DFT results

AlBBiPd₆ in P6̄ was studied in PET-OMat-S (machine-learned potential), where its polycrystalline shear modulus in the Voigt-Reuss-Hill approximation equals 30.03 GPa, its VRH Young's modulus equals 83.85 GPa, its elastic tensor component C11 equals 159.6 GPa, its elastic tensor component C12 equals 119.3 GPa, its elastic tensor component C13 equals 120.3 GPa and its elastic tensor component C33 equals 175.8 GPa. Within SevenNet-0 (machine-learned potential), Ba2ZrSnO6 in P4/mmm is found to have a polycrystalline shear modulus in the Voigt-Reuss-Hill approximation of 84.94 GPa, a VRH Young's modulus of 213.5 GPa, a Poisson's ratio from the Hill-averaged bulk and shear moduli of 0.257, a polycrystalline longitudinal sound velocity of 6.361 km s⁻¹, a transverse acoustic velocity vT in polycrystalline form of 3.640 km s⁻¹ and a Debye temperature from elastic wave velocities of 487.8 K. CoNi₄Si₁₀ in I4/m was studied in PET-OMat-S (machine-learned potential), where its polycrystalline shear modulus in the Voigt-Reuss-Hill approximation equals 45.52 GPa, its VRH Young's modulus equals 123.5 GPa, its elastic tensor component C11 equals 195.5 GPa, its elastic tensor component C12 equals 113.7 GPa, its elastic tensor component C13 equals 123.2 GPa and its elastic tensor component C33 equals 184.6 GPa. BaNb₂O₁₁Ta₂ in R3̄m was studied in PET-OMat-S+D3(BJ) (machine-learned potential), where its polycrystalline shear modulus in the Voigt-Reuss-Hill approximation equals 36.64 GPa, its VRH Young's modulus equals 96.16 GPa, its elastic tensor component C11 equals 154.0 GPa, its elastic tensor component C12 equals 85.74 GPa, its elastic tensor component C13 equals 51.25 GPa and its elastic tensor component C33 equals 108.5 GPa. C₃Ge₅ in Pm was studied in PET-MAD-S 1.6 (machine-learned potential), where its polycrystalline shear modulus in the Voigt-Reuss-Hill approximation equals 89.24 GPa and its VRH Young's modulus equals 217.6 GPa. Ba₂NbO₆Sn in I4/m was studied in MACE-MPA-0 (machine-learned potential), where its polycrystalline shear modulus in the Voigt-Reuss-Hill approximation equals 70.72 GPa, its VRH Young's modulus equals 166.1 GPa, its elastic tensor component C11 equals 178.5 GPa, its elastic tensor component C12 equals 42.54 GPa, its elastic tensor component C13 equals 34.52 GPa and its elastic tensor component C33 equals 184.5 GPa. AuCoCu₂Sn₄ in P3m1 was studied in PET-OMat-S (machine-learned potential), where its polycrystalline shear modulus in the Voigt-Reuss-Hill approximation equals 28.04 GPa, its VRH Young's modulus equals 75.69 GPa, its elastic tensor component C11 equals 111.0 GPa, its elastic tensor component C12 equals 71.29 GPa, its elastic tensor component C13 equals 65.08 GPa and its elastic tensor component C33 equals 132.5 GPa. Within EAM (force field), Ni₂PdPt in P2/m is found to have a polycrystalline shear modulus in the Voigt-Reuss-Hill approximation of 56.98 GPa, a VRH Young's modulus of 155.9 GPa, a Poisson's ratio from the Hill-averaged bulk and shear moduli of 0.368, a polycrystalline longitudinal sound velocity of 4.491 km s⁻¹, a transverse acoustic velocity vT in polycrystalline form of 2.050 km s⁻¹ and a Debye temperature from elastic wave velocities of 293.9 K.